Simulation summary

A C atom (bonded to 2 H and 2 C; one of 2 alike) of intact adsorbed Ru(EtCp)2 on amorphous HfO2 with 6.7 F per nm² (coverage 0.84 per nm²) was studied in HSE06 ΔSCF on r2SCAN+rVV10 geometries (remark: not checked against measurements; one small patch, and a learned potential made the glass; the surface is metastable, as it has a lower form), where its core-level C 1s binding-energy shift (relative to C bonded to 2 H and 2 C in gaseous Ru(EtCp)2) equals -0.21 eV.

The recoil ejection of Ga from the surface of GaN(0001), with three F for every four top Ga atoms (kick along the outward normal to the Ga atom, which has 3 Ga-N and 2 Ga-F bonds to the surface and lies 1.78 Å below the highest atom, 1.05 nm² cell at 0 K, one trajectory after a recoil of 15.05 eV) was studied in r2SCAN molecular dynamics, where its gain in potential energy (at 71.83 fs) equals 7.78 eV, its gain in potential energy (at 82.99 fs) equals 8.48 eV, its gain in potential energy (at 97.5 fs) equals 8.49 eV, its gain in potential energy (at 113.29 fs) equals 9.15 eV and its gain in potential energy (at 126.86 fs) equals 9.31 eV.

a lone Zr adatom at a square-microfaceted A step on Re(0001) was studied in transition-state theory on r2SCAN+rVV10 (remark: this method missed its lab check on barriers; only a scale, as the barrier is under 3 kT), where its rate per path of hopping along the step's foot (400 °C) equals 1.9e+11 s⁻¹.

Within binary-encounter-Bethe (BEB) theory on G0W0 levels//ωB97X-D3(BJ), gaseous SnMe3(Me-amd) (name: (N,N'-dimethylacetamidinato)trimethyltin) (remark: not checked against measurements) is found to have a total electron-impact ionization cross section at 8 eV of 0.0317 Å², a total electron-impact ionization cross section at 10 eV of 0.597 Å², a total electron-impact ionization cross section at 12 eV of 1.97 Å², a total electron-impact ionization cross section at 15 eV of 5.03 Å², a total electron-impact ionization cross section at 20 eV of 12.0 Å² and a total electron-impact ionization cross section at 30 eV of 21.8 Å².

Within HSE06, the Cr_Hf defect in ZrHfO4 (space group No. 7) (polar orthorhombic phase, Hf and Zr in alternate (001) planes, charge -2, spin 2, about C1 symmetry, nucleus: O with 1 Hf at 2.01 Å, 1 Cr at 2.09 Å and 1 Zr at 2.11 Å, 2.09 Å from the atom with the most spin) is found to have an isotropic ¹⁷O hyperfine coupling a of 1.62 MHz, an axial ¹⁷O hyperfine coupling b (A∥ = a + 2b) of 0.35 MHz, a quadrupole coupling eQVzz/h of ¹⁷O of 1.72 MHz, a field-gradient asymmetry η of 0.59, a net spin on the atom (in its Voronoi cell) of 0.023 electrons and a net s spin on the atom (in its PAW sphere) of -0.001 electrons.

The reaction O-Cu(hfac)* + H2 → O-CuH* + Hhfac (co-reactant's ligand exchange; following O-H* + Cu(hfac)2 → O-Cu(hfac)* + Hhfac; the grafted Cu is bonded to one O of the surface) on OH-terminated α-cristobalite SiO2(101), 4.9 single SiOH/nm² (surface supercell of 1.63 nm²) was studied in r2SCAN+rVV10, where its Bader charge of the reacting Cu atom at the transition state equals 1.13 e.

the reaction Ru(acac)2(CO)2* → Ru(CH3C(O)CC(CH3)O)(acac)(CO)2* + H* on Al-terminated RuAl(100) precovered with 22.3 Ru per nm² (1.61 nm² cell, acac: acetylacetonate) was studied in rev-vdW-DF2 (remark: the program warned about an electronic state; the search may have missed a lower arrangement of the layer), where its C-H distance in the transition state (breaking bond) equals 1.66 Å, its magnitude of the transition state's imaginary frequency (rigid slab) equals 851 cm-1, its net Bader charge on the adsorbate in the transition state equals -1.36 e and its zero-point correction to the forward barrier equals -0.22 eV.

Within r2SCAN+rVV10, hydroxylated α-Al2O3(1-102), with 4.1 terminal OH and 4.1 bridging OH per nm², after replacing 5.8 OH per nm² by Cl (cell area 1.22 nm²) (remark: a rebuilt layer, which a real surface needn't reach; the starting surface has a lower form) is found to have a highest occupied level of the slab's upper half (relative to vacuum) of -8.01 eV and a lowest unoccupied level of the slab's upper half (relative to vacuum) of -2.64 eV.

An O atom (of a hydroxyl; neighbours Ga at 2.01 Å (which has 5 O), Ga at 2.12 Å (6 O), In at 2.26 Å (5 O); H at 0.989 Å; 0.99 Å from the defect) at interstitial H (charge +1; as a hydroxyl; nearest metals Ga at 2.4 Å, Ga at 2.5 Å, Ga at 2.6 Å, Ga at 2.6 Å and In at 2.7 Å) in amorphous In-Ga-Zn oxide (In:Ga:Zn = 1:4:1) was studied in r2SCAN with half a core hole (remark: such values missed their lab check; a learned potential made the glass), where its shift of the onset of the O K-edge absorption (relative to the same atom without the defect) equals 2.08 eV and its shift of the centroid of the O K-edge absorption (relative to the same atom without the defect) equals 1.48 eV.

An ordered monolayer of the carboxylic acid C5H10O2 (R-COOH → RCOO* + ½ H2, R = butyl) on clean palladium (111) surface (2-molecule cell, 4.36 molecules/nm²) was studied in r2SCAN+rVV10 on rev-vdW-DF2 geometries (remark: not checked against measurements; r2SCAN+rVV10's magnetism here may be an artefact), where its reaction energy per molecule (from the uncoated surface and the gas, negative if favourable) equals -0.80 eV and its work function of the uncoated surface equals 5.34 eV.

The recoil ejection of Si(OH) from the surface of Si0.5Ge0.5(100) with Si–OH and Ge–H on each dimer, the two orientations alternating along the row (outward-normal kick to the whole Si(OH) group, 2 Si-Si and 1 Si-Ge bonds to the surface, Si 2.18 Å below the highest atom, 1.22 nm² cell, 0 K) was studied in PBEsol on r2SCAN geometries (remark: not checked against measurements), where its frozen-atom removal energy (to take neutral Si(OH) far away with every atom frozen) equals 6.09 eV.

Rh on Al's site in Al8SbAs7 (space group F-43m) (an ordered alloy, on the 16e site with 3 As + 1 Sb neighbours at a mean 2.49 Å) was studied in HSE06, where its emission width at 300 K (hole capture at charge -1) equals 0.23 eV.

Within HSE06-D3(BJ)//r2SCAN+rVV10, the reaction N2H4(g) + CH3* → N2H3* + CH4(g) (exchange with a surface group; the molecule's H atom bonds to the surface group's C atom, and the rest of the molecule stays on the surface) at a surface In atom on H-terminated InN(0001) apart from the reaction site (H adatoms at 0.75 per surface atom, one of them on an adjacent In, 1.30 nm² cell) (remark: not checked against measurements) is found to have an adsorption energy before reaction (negative if bound) of -1.66 eV and a reaction energy (from the separated reactants to the adsorbed products, before desorption) of -0.54 eV.

The O_P-Sn_In associate in zinc-blende InP (space group No. 216) (most stable geometry for each charge state) was studied in r²SCAN, where its relaxation volume (charge 0) equals -15.6 Å³, its slope of the formation energy with tensile biaxial strain in the (001) plane (charge 0) equals 61 meV/%, its slope of the formation energy with tensile strain under uniaxial stress along [110] (charge 0, minimum over orientations) equals -14 meV/% and its slope of the formation energy with tensile strain under uniaxial stress along [110] (charge 0, maximum over orientations) equals 74 meV/%.

The N_As-V_Ga associate in zinc-blende GaAs (space group No. 216) (charge -1, C3v symmetry, local vibrational mode: the highest of 2, 2-fold degenerate) was studied in HSE06 at r2SCAN's lattice (remark: the ground state's spin is unsure; the cell may be too small), where its harmonic wavenumber (64-site cell, one k-point) equals 623 cm-1.

Within r2SCAN ΔSCF on r2SCAN+rVV10 geometries, an N atom (bonded to 2 C and Hf, and to Ga of the surface; N-C 1.49 to 1.50 Å, N-Hf 2.20 Å, N-surface Ga 2.02 Å) of intact adsorbed HfCp(NMe2)3 on bare β-Ga2O3(010) (coverage 0.73 per nm²) (remark: its lab check passed, but had no case like this; the surface is metastable, as it has a lower form; partly dissociated, with a bond stretched by over 18%; a bond of the surface opens) is found to have a core-level N 1s binding energy (from the vacuum level of the adsorbate-free surface, calibrated to one measured line) of 404.78 eV.

Within r2SCAN+rVV10//rev-vdW-DF2, SiBr adspecies on the Si termination of Mo5Si3(110) (remark: the same calculation in rev-vdW-DF2 missed its lab check) is found to have a formation energy (against SiH4(g), HBr(g) and H2(g)) of -1.55 eV.

Within PBEsol + non-self-consistent spin-orbit coupling on rescaled r2SCAN geometries, a free-standing (112) slab, 1.13 nm thick, of NbAs (space group No. 109) (10 atomic planes, asymmetric terminations, Nb-terminated upper surface with an ordered array of 3.2 H adatoms per nm², 300 K, current parallel to [1-10]) (remark: not checked against measurements; functionals differ widely on its moments) is found to have a ballistic conductance per width (Fermi level shifted by -0.2 eV) of 1.81 G₀/nm, a ballistic conductance per width (Fermi level shifted by -0.1 eV) of 2.63 G₀/nm, a ballistic conductance per width (Fermi level shifted by +0.1 eV) of 3.32 G₀/nm and a ballistic conductance per width (Fermi level shifted by +0.2 eV) of 2.32 G₀/nm.

Within HSE06 + one-dimensional multiphonon theory, the Ni_Ti defect in rutile TiO2 (space group No. 136) (total magnetization (μB): 0 for q = 0, 1 for q = -1) (remark: the same atoms are lower as another defect; the spin is unsure; a lower electronic state was found; depends on the cell's size; the host also self-traps holes; other routes probably dominate; such values missed their lab check badly, and real capture can be far faster) is found to have a direct multiphonon capture cross-section at 300 K (hole capture at charge -1) of 1e-19 cm², a direct multiphonon capture cross-section at 150 K (hole capture at charge -1) of 5.1e-20 cm², a direct multiphonon capture cross-section at 450 K (hole capture at charge -1) of 1.5e-19 cm², a direct multiphonon capture coefficient at 300 K (hole capture at charge -1) of 7.5e-13 cm³/s and an activation energy of the capture cross-section near 300 K (hole capture at charge -1) of 0.03 eV.

Within r2SCAN on HSE06 geometries, the Y_Zr defect in m-ZrO2 (charge 0, spin 1/2, about C1 symmetry, nucleus: O with 3 Zr at 2.05 to 2.17 Å, 2.77 Å from the atom with the most spin) (remark: a lower, rearranged state exists; in a test radical the isotropic part was over 25% off the all-electron value) is found to have an isotropic ¹⁷O hyperfine coupling a of -13.5 MHz and an axial ¹⁷O hyperfine coupling b (A∥ = a + 2b) of -12.8 MHz.

Within RPBE on r2SCAN geometries, the recoil ejection of SiHF2 from the surface of (110) face of silicon with every top atom singly terminated by hydrogen and a subsequent HF loading of 1.6 nm⁻² (whole SiHF2 group kicked along the outward surface normal, 1 Si–Si bond to the surface, group's Si atom 0.91 Å below the topmost atom, 1.25 nm² cell, 0 K) (remark: the same calculation in r2SCAN missed its lab check on differences between elements' cohesive energies) is found to have a frozen-atom removal energy (to take neutral SiHF2 far away with every atom frozen) of 2.59 eV.

An O atom (bonded to 2 In and 1 Ga; 3.60 Å from the defect) at an O vacancy holding one H (charge -1; as H on metal; the missing O was bonded to 1 In, 1 Ga and 1 Zn; nearest metals Ga at 1.5 Å, In at 1.8 Å, Zn at 2.1 Å, In at 3.6 Å and In at 3.6 Å) in amorphous In-Ga-Zn oxide (In:Ga:Zn = 2:1:1) was studied in LAK on r2SCAN geometries (remark: such values missed their lab check; a learned potential made the glass; it may ionize in a larger cell; metals trap two of the electrons, and in HSE06 such forms are almost never as stable as charge +1), where its quadrupole coupling C_Q of ¹⁷O equals 4.70 MHz.

the addition channel of the gas-phase WOCl4 + HF reaction leading to W(OH)Cl4F was studied in r2SCAN-D4//ωB97X-D3(BJ) (remark: not checked against measurements), where its reaction enthalpy at 298 K equals -23.6 kJ/mol.

Within LAK with a full core hole on r2SCAN geometries, an O atom (neighbours Ga at 1.86 Å (which has 5 O), Ga at 1.87 Å (5 O), Ga at 2.06 Å (5 O), Zn at 2.43 Å (5 O)) in amorphous gallium zinc oxide with an atomic Ga:Zn ratio of 5:1 (no defects, quench #5, broadening = 1 eV, energy calibrated to expt. ZnO peak) (remark: such values missed their lab check; a learned potential made the glass) is found to have an onset of the O K-edge absorption (where the cross-section reaches 0.25 Mb) of 532.43 eV, a centroid of the O K-edge absorption (over 528 to 548 eV) of 539.03 eV, a peak energy of the O K-edge absorption (1st of 2 peaks) of 534.0 eV and a peak energy of the O K-edge absorption (2nd of 2 peaks) of 541.1 eV.